DFT results

At the DFT-HSE06 level, Al on the Si site (5-fold site) in Mg5 Si3 (#69) (1 of 12 replaced) shows a density of states within about 0.4 eV of the Fermi level of 0.267 states/eV per atom.